First-principles data

formula  space group  observed  theory  result
LaZn11  I41/amd  density = 7.27 g/cm³ (BaCd11 type, X-ray density, X-ray powder diffraction)  r²SCAN  mass density 7.54 g/cm3; E_compound − E_competing phases -2 meV atom⁻¹; E_coh 1.94 eV per atom; total DOS at the Fermi energy 0.25 per eV per atom
orthorhombic CoYbO3  -  -  r²SCAN  mass density 9.27 g/cm3; E_compound − E_competing phases 14 meV atom⁻¹; E_coh 5.44 eV per atom